Task: estimate the ωB97X-D3(BJ) result for gaseous SnBr3 (name: tin tribromide).
Answer: harmonic wave number ν̃ of vibration 1 of 6 in order of increasing energy 65 cm⁻¹, harmonic wave number ν̃ of vibration 2 of 6 in order of increasing energy 66 cm⁻¹, harmonic wave number ν̃ of vibration 3 of 6 in order of increasing energy 89 cm⁻¹, harmonic wave number ν̃ of vibration 4 of 6 in order of increasing energy 241 cm⁻¹, harmonic wave number ν̃ of vibration 5 of 6 in order of increasing energy 278 cm⁻¹ and harmonic wave number ν̃ of vibration 6 of 6 in order of increasing energy 278 cm⁻¹

Q: What does HSE06 at r2SCAN's lattice give for the Al–C complex (Al_{Si}–C_{Si}) in alpha-quartz silica (space group P3_221) (charge 0, C1 symmetry, local vibrational mode: the highest of 2, mainly a stretch of O-C) (remark: its lab check passed, but had no case like this)?
A: The harmonic vibrational frequency is 1685 cm⁻¹.

Task: estimate the ωB97X-D3(BJ) result for gaseous BF2I⁻ (doublet, anion of: difluoroiodoborane).
Answer: harmonic wave number ν̃ of vibration 1 of 6 in order of increasing energy 162 cm⁻¹, harmonic wave number ν̃ of vibration 2 of 6 in order of increasing energy 197 cm⁻¹, harmonic wave number ν̃ of vibration 3 of 6 in order of increasing energy 466 cm⁻¹, harmonic wave number ν̃ of vibration 4 of 6 in order of increasing energy 511 cm⁻¹, harmonic wave number ν̃ of vibration 5 of 6 in order of increasing energy 1002 cm⁻¹ and harmonic wave number ν̃ of vibration 6 of 6 in order of increasing energy 1152 cm⁻¹

Task: estimate the GGA-PBEsol result for the band of the antisymmetric deformation of CH3 bonded to N (mixed with the umbrella of CH3 bonded to N; 8 modes per cell) at the reacting site after the step N-H* + SiMe2(NMe2)2 → N-SiMe(NMe2)2* + CH4 on β-Si3N4(0001) surface terminated with 6.0 NH2 and 6.0 NH per nm² (cell area 1.5 nm²) (remark: such values missed their lab check in r2SCAN+rVV10; the product may have lower forms).
Answer: intensity-weighted mean harmonic frequency 1420 cm⁻¹

Q: What does rev-vdW-DF2 give for the band of the antisymmetric N-C stretch of CH3 bonded to N (mixed with the skeletal bend at Si bonded to N and three Si; rock of CH3 bonded to N; one mode per cell) at the reacting site after the step SiMe3(NMe2) → SiMe3* + NMe2* on clean Si(100)-p(2×2) with buckled dimers (cell area 1.2 nm²) (remark: the product may have lower forms)?
A: The harmonic frequency is 1161 cm⁻¹.

Task: estimate the ωB97X-D3(BJ) result for gaseous TiOBr2⁻ (doublet, anion of: dibromooxotitanium).
Answer: harmonic wave number ν̃ of vibration 1 of 6 in order of increasing energy 66 cm⁻¹, harmonic wave number ν̃ of vibration 2 of 6 in order of increasing energy 111 cm⁻¹, harmonic wave number ν̃ of vibration 3 of 6 in order of increasing energy 161 cm⁻¹, harmonic wave number ν̃ of vibration 4 of 6 in order of increasing energy 216 cm⁻¹, harmonic wave number ν̃ of vibration 5 of 6 in order of increasing energy 346 cm⁻¹ and harmonic wave number ν̃ of vibration 6 of 6 in order of increasing energy 1024 cm⁻¹

Q: What does ωB97X-D3(BJ) give for gaseous MnOCl⁺ (sextet, rearranged, cation of: chlorooxomanganese) (remark: a ground state's spin is unsure)?
A: The harmonic wave number ν̃ of vibration 1 of 3 in order of increasing energy is 208 cm⁻¹, the harmonic wave number ν̃ of vibration 2 of 3 in order of increasing energy is 636 cm⁻¹ and the harmonic wave number ν̃ of vibration 3 of 3 in order of increasing energy is 730 cm⁻¹.

Task: estimate the r2SCAN meta-GGA result for the vacancy–H complex (V_{O}–H_{i}) in bixbyite indium oxide (charge +1, C1 symmetry, local vibrational mode: the highest of 3) (remark: the H fills the vacancy).
Answer: harmonic vibrational frequency 1064 cm⁻¹ and harmonic vibrational frequency of the deuterated defect (H → D) 771 cm⁻¹

Q: What does rev-vdW-DF2 give for the band of the bend of OH bonded to two Hf (the 5th highest in wavenumber of 5 such; one mode per cell) at the reacting site after the step O-H* + HfI4 → O-HfI3* + HI on hydroxylated monoclinic HfO2(-111), with 2.3 terminal OH and 2.3 bridging OH per nm² (1.3 nm² cell) (remark: such values missed their lab check in r2SCAN+rVV10; the product may have lower forms)?
A: The harmonic frequency is 569 cm⁻¹.

Task: estimate the rev-vdW-DF2 result for the band of the bend of OH bonded to two Al (mixed with the bend of CH bonded to two C and Hf; the 2nd highest in wavenumber of 4 such; 2 modes per cell) at the reacting site after the step O-H* + Hf(MeCp)2Me(OMe) → O-Hf(MeCp)2(OMe)* + CH4 on hydroxylated (0001) surface of α-Al2O3 at a bridging OH coverage of 15.3 nm⁻² (cell area 1.4 nm²) (remark: such values missed their lab check in r2SCAN+rVV10; the product may have lower forms).
Answer: intensity-weighted mean harmonic frequency 874 cm⁻¹

Q: What does r2SCAN+rVV10 give for a gain peak (mostly the antisymmetric C-H stretch of CH3 bonded to Si) in the infrared difference spectrum (after less before, reacting groups only, field normal to the surface, 20 cm-1 line width) of the step C-H* + SiMe3(NMe2) → C-SiMe3* + HNMe2 on diamond C(111):H surface (one H per top-layer C) (cell area 0.9 nm²) (remark: the product may have lower forms)?
A: The harmonic frequency is 3079 cm⁻¹.

Task: estimate the ωB97X-D3(BJ) result for gaseous SbO2F⁺ (doublet, cation of: fluorodioxoantimony).
Answer: harmonic wave number ν̃ of vibration 1 of 6 in order of increasing energy 147 cm⁻¹, harmonic wave number ν̃ of vibration 2 of 6 in order of increasing energy 150 cm⁻¹, harmonic wave number ν̃ of vibration 3 of 6 in order of increasing energy 193 cm⁻¹, harmonic wave number ν̃ of vibration 4 of 6 in order of increasing energy 690 cm⁻¹, harmonic wave number ν̃ of vibration 5 of 6 in order of increasing energy 742 cm⁻¹ and harmonic wave number ν̃ of vibration 6 of 6 in order of increasing energy 924 cm⁻¹

Q: What does ωB97X-D3(BJ) give for gaseous CrCl2⁺ (quartet, cation of: chromium dichloride)?
A: The harmonic wave number ν̃ of vibration 1 of 3 in order of increasing energy is 94 cm⁻¹, the harmonic wave number ν̃ of vibration 2 of 3 in order of increasing energy is 464 cm⁻¹ and the harmonic wave number ν̃ of vibration 3 of 3 in order of increasing energy is 581 cm⁻¹.

Q: What does r2SCAN meta-GGA give for the Al–H complex (Al_{Ga}–H_{i}) in β-gallium oxide (charge +1, at a 6-fold site of Ga, Cs symmetry, local vibrational mode: the highest of 2, mainly a stretch of O-H)?
A: The harmonic vibrational frequency is 3609 cm⁻¹, the harmonic vibrational frequency of the deuterated defect (H → D) is 2624 cm⁻¹ and the harmonic vibrational frequency with ¹⁸O substituted for ¹⁶O at an O site 0.97 Å from the defect H atom is 3597 cm⁻¹.

Task: estimate the RPBE at r2SCAN's lattice result for interstitial N in wurtzite GaN (space group P63mc) (charge +2, C1 but nearly Cs symmetry, local vibrational mode: the highest of 3, mainly a stretch of N-N).
Answer: harmonic vibrational frequency 1727 cm⁻¹

Task: estimate the r2SCAN+rVV10 result for the band of the Al-N stretch of NH2 bonded to Al (mixed with the motion of the slab's own bonds; one mode per cell) at the reacting site after the step N-H* + MoO2Cl2 → N-MoO2Cl* + HCl on AlN(10-10) passivated with one NH2 group on every outermost Al and one H atom on every outermost N (cell area 0.9 nm²) (remark: the product may have lower forms).
Answer: harmonic frequency 738 cm⁻¹ and harmonic frequency with H replaced by D 710 cm⁻¹

Task: estimate the PBEsol at r2SCAN's lattice result for the vacancy–H complex (V_{Si}–H_{i}) in zinc-blende Si0.5Ge0.5 (an ordered alloy, charge +1, C3v symmetry, local vibrational mode: the 2nd highest of 2, a bend or wag of H across its bond to Ge, 2-fold degenerate) (remark: the cell may be too small).
Answer: harmonic wavenumber for a supercell of 64 lattice sites with single-k-point sampling 508 cm⁻¹

Task: estimate the HSE06 at r2SCAN's lattice result for the C–C complex (C_{O}–C_{O}) in ordered Hf0.5Zr0.5O2 (space group Pc) (polar orthorhombic phase, Hf and Zr in alternate (001) planes, charge +2, at a 3-fold site of O, C1 symmetry, local vibrational mode: the only one, mainly a stretch of C-C) (remark: its lab check passed, but had no case like this).
Answer: harmonic vibrational frequency 1948 cm⁻¹

Q: What does rev-vdW-DF2 give for the band of the antisymmetric deformation of GeH3 bonded to Si (2 modes per cell) at the reacting site after the step GeH4(g) → GeH3* + H* (at the two atoms of one dimer (bare Si and bare Si)) on clean Si0.25Ge0.75(001)-2×1 (2.5 nm² cell) (remark: the product may have lower forms)?
A: The intensity-weighted mean harmonic frequency is 845 cm⁻¹.

Task: estimate the r2SCAN+rVV10 result for the band of the C-C stretch of CH bonded to two C and Ru (the 2nd highest in wavenumber of 4 such; one mode per cell) at the reacting site after the step aniline → NHPh* + H* (aniline dissociates at a bond to H) on bare Ru(0001) (1.0 nm² cell) (remark: such values missed their lab check in r2SCAN+rVV10; the product may have lower forms).
Answer: harmonic frequency 1365 cm⁻¹ and harmonic frequency with H replaced by D 1350 cm⁻¹

Task: estimate the ωB97X-D3(BJ) result for gaseous GeCl2⁺ (doublet, cation of: germanium dichloride).
Answer: harmonic wave number ν̃ of vibration 1 of 3 in order of increasing energy 138 cm⁻¹, harmonic wave number ν̃ of vibration 2 of 3 in order of increasing energy 449 cm⁻¹ and harmonic wave number ν̃ of vibration 3 of 3 in order of increasing energy 509 cm⁻¹

Q: What does rev-vdW-DF2 give for the band of the bend of GeH bonded to three Ge (6 modes per cell) at the reacting site before the step O-H* + HfCl4 → O-HfCl3* + HCl on OH/H-terminated Ge(100)-(2×1) (one of each per dimer, all OH on the same side of the dimer row) (cell area 1.3 nm²)?
A: The intensity-weighted mean harmonic frequency is 509 cm⁻¹.

Task: estimate the ωB97X-D3(BJ) result for gaseous PdBr2 (name: palladium dibromide).
Answer: harmonic wave number ν̃ of vibration 1 of 3 in order of increasing energy 81 cm⁻¹, harmonic wave number ν̃ of vibration 2 of 3 in order of increasing energy 295 cm⁻¹ and harmonic wave number ν̃ of vibration 3 of 3 in order of increasing energy 301 cm⁻¹

Q: What does HSE06 at r2SCAN's lattice give for a Si-on-Hf antisite in hafnium silicate (HfSiO4) (space group I4_1/amd) (charge 0, Cs symmetry, local vibrational mode: the highest of 4, mostly of atoms other than the defect's Si, in a phonon gap) (remark: its lab check passed, but had no case like this; the structure may be metastable in r2SCAN)?
A: The harmonic vibrational frequency is 852 cm⁻¹.